Simulation summary

compound & case & theory & remark & lg(k/s⁻¹) for the reaction starting from the adsorbed state, 250 °C \\
\hline
OH-terminated amorphous TiO$_2$ (4.1 OH nm⁻²) & reaction O-H* + Ru(tmm)(CO)3 → O-Ru(CO)3(tmm·H)* (Ru(tmm)(CO)3 = tricarbonyl(trimethylenemethane)ruthenium) at a full inhibitor layer of butanethiol (bound by BuSH + OH* → C4H9S* + H2O; 2.7 per nm²), less one molecule per cell,, 1.46 nm² cell, gas at 10 Pa & transition-state theory on ωB97M-V//r²SCAN+rVV10 & not checked against measurements; one patch of a glass that a learned potential made; with estimated vibrations & 3.4 \\
bare Cu(111) & reaction SiH3(nBu) → C4H11Si* + H* (by C-H scission; SiH3(nBu) = butylsilane), 0.88 nm² cell, gas at 10 Pa & transition-state theory on optB88-vdW//r²SCAN+rVV10 & r2SCAN+rVV10 missed its lab check on sticking probabilities; with estimated vibrations & 0.5 \\
OH-terminated amorphous SiO$_2$ (4.1 OH nm⁻²) & reaction O-[C6H15Si]* + HfCp(NMe2)3 → O-Hf(C5H5)(NMe2)2* + [C6H15Si]NMe2 (HfCp(NMe2)3 = (cyclopentadienyl)tris(dimethylamido)hafnium) at a full inhibitor layer of butyl(dimethylamino)dimethylsilane (bound by SiMe2(nBu)(NMe2) + H* → SiC6H15* + C2H7N; 2.1 per nm²), less one molecule per cell,, 1.45 nm² cell, gas at 10 Pa & transition-state theory on ωB97M-V//r²SCAN+rVV10 & not checked against measurements; from a constrained structure, not a true saddle; one patch of a glass that a learned potential made; the slab has a lower form; with estimated vibrations & -3.6 \\
clean ruthenium (0001) surface & reaction [C2H5O]* + RuCp2 → C5H5* + [C2H5O]Ru(C5H5) (RuCp2 = bis(cyclopentadienyl)ruthenium) at a full inhibitor layer of ethanol (bound by EtOH → C2H5O* + ½ H2; 5.7 per nm²), less one molecule per cell,, 1.57 nm² cell, gas at 10 Pa & transition-state theory on rev-vdW-DF2//r²SCAN+rVV10 & not checked against measurements; a lower path may exist; an inhibitor lifts off the surface, over an unknown barrier; from a constrained structure, not a true saddle; with estimated vibrations & -6.2 \\
Cu$_2$O(100) with a bridging OH density of 5.6 nm⁻², as a model of the native oxide on Cu & reaction O-H* + Ru(C6H6)(chd) → O-Ru(chd)(C6H6·H)* (Ru(C6H6)(chd) = (benzene)(1,3-cyclohexadiene)ruthenium), 1.43 nm² cell, gas at 10 Pa & transition-state theory on optB88-vdW//r²SCAN+rVV10 & r2SCAN+rVV10 missed its lab check on sticking probabilities; a lower path may exist; with estimated vibrations & -4.3 \\
OH-terminated amorphous Al$_2$O$_3$ (7.2 OH nm⁻²) & reaction Mo(CO)6 → Mo(CO)5* + CO at a full inhibitor layer of isopropanol (bound by iPrOH + OH* → C3H7O* + H2O; 3.6 per nm²), less one molecule per cell,, 1.11 nm² cell, gas at 10 Pa & transition-state theory on ωB97M-V//r²SCAN+rVV10 & not checked against measurements; one patch of a glass that a learned potential made; the slab has a lower form; with estimated vibrations & -2.9 \\
amorphous Si3N4 with 4.3 NH2 and 4.3 NH per nm² & reaction N-H* + Hf(NMe2)4 → N-Hf(NMe2)3* + HNMe2 (Hf(NMe2)4 = tetrakis(dimethylamido)hafnium) at a full inhibitor layer of benzotriazole (bound by benzotriazole + NH2* → C6H4N3* + NH3; 3.4 per nm²), 1.16 nm² cell, gas at 10 Pa & transition-state theory on ωB97M-V//r²SCAN+rVV10 & not checked against measurements; from a constrained structure, not a true saddle; its edge-sharing tetrahedra may be unusually reactive; one patch of a glass that a learned potential made; the slab has a lower form; with estimated vibrations & -27.5 \\
clean molybdenum (110) surface & reaction Hf(NMe2)4 → Hf(NMe2)3* + NMe2* (Hf(NMe2)4 = tetrakis(dimethylamido)hafnium) at a full inhibitor layer of 3-hexyne (bound by hexyne → C6H9* + ½ H2; 3.3 per nm²), 1.54 nm² cell, gas at 10 Pa & transition-state theory on optB88-vdW//r²SCAN+rVV10 & not checked against measurements; a structure isn't fully relaxed; from a constrained structure, not a true saddle; with estimated vibrations & -23.6 \\
bare TiN(100) & reaction Ru(dmbd)(CO)3 → Ru(CO)3* + dmbd* (Ru(dmbd)(CO)3 = tricarbonyl(2,3-dimethylbutadiene)ruthenium) at a full inhibitor layer of butylphosphonic acid (bound by BuPO3H2 → PC4H10O3* + ½ H2; 5.6 per nm²), less one molecule per cell,, 1.78 nm² cell, gas at 10 Pa & transition-state theory on rev-vdW-DF2//r²SCAN+rVV10 & not checked against measurements; a surface atom is drawn up, over an unknown barrier; from a constrained structure, not a true saddle; its electronic state is in doubt; the top may be a constrained point on the way into the layer; with estimated vibrations & -67.1 \\
hydroxylated monoclinic ZrO$_2$($\bar{1}$11) with 4.5 bridging OH nm⁻² & reaction Mo(MeCp)(CO)2(NO) → Mo(MeCp)(CO)(NO)* + CO (Mo(MeCp)(CO)2(NO) = dicarbonyl(methylcyclopentadienyl)(nitrosyl)molybdenum), 1.33 nm² cell, gas at 10 Pa & transition-state theory on rev-vdW-DF2//r²SCAN+rVV10 & this method missed its lab check on sticking probabilities; a lower path may exist & 3.3 \\
OH-terminated amorphous HfO$_2$ (6.7 OH nm⁻²) & reaction HfCp(NMe2)3 → HfCp(NMe2)3* (between the inhibitors; HfCp(NMe2)3 = (cyclopentadienyl)tris(dimethylamido)hafnium) at a full inhibitor layer of 1,3-dimethylimidazol-2-ylidene (bound by IMe + H* → C5H9N2*; 0.8 per nm²), 1.19 nm² cell, gas at 10 Pa & transition-state theory on rev-vdW-DF2//r²SCAN+rVV10 & not checked against measurements; from a constrained structure, not a true saddle; one patch of a glass that a learned potential made; the top may be a constrained point on the way into the layer; with estimated vibrations & 9.5 \\
bare W(110) & reaction [C4H7O]* + HfCl4 → Cl* + [C4H7O]HfCl3* at a full inhibitor layer of butanoic acid (bound by nPrCOOH → C4H7O* + O* + ½ H2; 4.0 per nm²), 1.48 nm² cell, gas at 10 Pa & transition-state theory on optB88-vdW//r²SCAN+rVV10 & not checked against measurements; with estimated vibrations & 7.0 \\
a-Si$_2$N$_2$O with NH$_2$, OH and NH surface densities of 1.7, 3.4 and 3.4 nm⁻² & reaction N-H* + Si3H8 → N-SiH(SiH3)2* + H2, 1.18 nm² cell, gas at 10 Pa & transition-state theory on HSE06-D3(BJ)//r²SCAN+rVV10 & r2SCAN+rVV10 missed its lab check on sticking probabilities; its edge-sharing tetrahedra may be unusually reactive; one patch of a glass that a learned potential made; the slab has a lower form; with estimated vibrations & -3.8 \\
H/Si(100)-(2×1) at one H per dimer atom & reaction Si-H* + Mo(C6H6)2 → Si-Mo(C6H6)(C6H6·H)*, 1.18 nm² cell, gas at 10 Pa & transition-state theory on optB88-vdW//r²SCAN+rVV10 & r2SCAN+rVV10 missed its lab check on sticking probabilities; a lower path may exist; with estimated vibrations & -6.8 \\
amorphous WO$_3$ with an OH density of 4.1 nm⁻², as a model of native W oxide & reaction [C2H3O2]* + Ru(EtCp)2 → EtCp* + [C2H3O2]Ru(EtCp) (Ru(EtCp)2 = bis(ethylcyclopentadienyl)ruthenium) at a full inhibitor layer of acetic acid (bound by AcOH + OH* → C2H3O2* + H2O; 3.4 per nm²), less one molecule per cell,, 1.46 nm² cell, gas at 10 Pa & transition-state theory on rev-vdW-DF2//r²SCAN+rVV10 & not checked against measurements; a higher saddle may lie on the way; an inhibitor lifts off the surface, over an unknown barrier; from a constrained structure, not a true saddle; its electronic state is in doubt; may be too low, as electrons probably enter the slab's coarsely sampled conduction band; one patch of a glass that a learned potential made; with estimated vibrations & -10.6 \\
OH-terminated amorphous Ta$_2$O$_5$ (4.7 OH nm⁻²) & reaction Ru(acac)3 → Ru(acac)2* + acac* (Ru(acac)3 = tris(acetylacetonato)ruthenium), 1.27 nm² cell, gas at 10 Pa & transition-state theory on optB88-vdW//r²SCAN+rVV10 & r2SCAN+rVV10 missed its lab check on sticking probabilities; a lower path may exist; crowded by its periodic images; one patch of a glass that a learned potential made; other bonds change too; the saddle may be that of another motion; the slab has a lower form; with estimated vibrations & -8.9 \\
Ru(0001) surface covered by disordered RuO$_2$ with 3.8 OH/nm² (Ru native-oxide model) & reaction pyridine → C5H4N* + H* (by C-H scission), 1.57 nm² cell, gas at 10 Pa & transition-state theory on rev-vdW-DF2//r²SCAN+rVV10 & this method missed its lab check on sticking probabilities; includes a rearrangement of the surface; its electronic state is in doubt; one patch of a glass that a learned potential made; with estimated vibrations & -0.4 \\
amorphous MoO$_3$ with 4.1 OH/nm² (model of the native oxide on Mo) & reaction O-[C6H11]* + HfCl4 → O-HfCl3* + [C6H11]Cl at a full inhibitor layer of 3-hexyne (bound by hexyne + H* → C6H11*; 2.7 per nm²), less one molecule per cell,, 1.46 nm² cell, gas at 10 Pa & transition-state theory on optB88-vdW//r²SCAN+rVV10 & not checked against measurements; a structure isn't fully relaxed; from a constrained structure, not a true saddle; one patch of a glass that a learned potential made; with estimated vibrations & -5.4 \\
OH-terminated amorphous InGaZnO$_4$ (6.9 OH nm⁻²) & reaction Ru(tmm)(CO)3 → Ru(tmm)(CO)2* + CO (Ru(tmm)(CO)3 = tricarbonyl(trimethylenemethane)ruthenium) at a full inhibitor layer of (dimethylamino)trimethylsilane (bound by SiMe3(NMe2) + H* → SiC3H9* + C2H7N; 3.4 per nm²), 1.16 nm² cell, gas at 10 Pa & transition-state theory on HSE06-D3(BJ)//r²SCAN+rVV10 & not checked against measurements; a structure isn't fully relaxed; from a constrained structure, not a true saddle; one patch of a glass that a learned potential made; the slab has a lower form; with estimated vibrations & -23.3 \\
hydrogen-terminated 4H-SiC(0001) surface with one H bonded to each topmost Si & reaction Si-H* + Hf(NMe2)4 → Si-NMe2* + HfH(NMe2)3 (Hf(NMe2)4 = tetrakis(dimethylamido)hafnium), 0.98 nm² cell, gas at 10 Pa & transition-state theory on optB88-vdW//r²SCAN+rVV10 & r2SCAN+rVV10 missed its lab check on sticking probabilities; on the hexagonally stacked one of this polytype's two terraces; with estimated vibrations & -10.3 \\